Simulation summary

| formula | symmetry | case | theory | remark | local spin population from Voronoi analysis [electrons] |
|---|---|---|---|---|---|
| diamond cubic Si | Fd-3m | substitutional manganese (MnSi), charge +1, spin 1, about Td symmetry, nucleus: Si with 4 Si at 2.36 Å, 5.95 Å from the atom with the most spin, mean of 12 alike | r²SCAN on HSE06 geometries | may be spin-contaminated | -0.020 |